{"compound": "ordered BaZr0.5Hf0.5O3", "space_group": "P4/mmm", "method": "MS0", "calculated minimum direct band gap [eV]": 4.058}